CH$_3$C(C)C(CC)CHCHCC adsorbed on the Ru(0001) surface by rev-vdW-DF2 => net Bader charge of the adsorbate -1.91 e, ΔΦ upon adsorption (1 adsorbate per 1.59 nm²) -0.54 eV, ω$_{max}$ of the adsorbate (harmonic) 3051 cm^-1
Mo(CH3)Cp2Cl adsorbed on Mo(110) by rev-vdW-DF2 (remark: some starts fell apart, so it may be short-lived) => net Bader charge of the adsorbate -2.81 e, ΔΦ upon adsorption (1 adsorbate per 1.75 nm²) -0.90 eV, ω$_{max}$ of the adsorbate (harmonic) 3082 cm^-1
InMe3 adsorbed on α-quartz SiO2(0001) with 9.7 geminal silanols per nm², coverage 0.70 per nm², intact by r²SCAN+rVV10 => net Bader charge of the adsorbate 0.00 e, change in vacuum level on adsorption 0.01 eV
CH3C adsorbed on Rh(111) by rev-vdW-DF2 => net Bader charge of the adsorbate -0.18 e, ΔΦ upon adsorption (1 adsorbate per 1.01 nm²) -0.44 eV, ω$_{max}$ of the adsorbate (harmonic) 2983 cm^-1